First-principles data

We ran DFT (r2SCAN) on VCo3Se4 [No. 160] and found that its net spin moment is 0.00 Bohr magnetons per atom.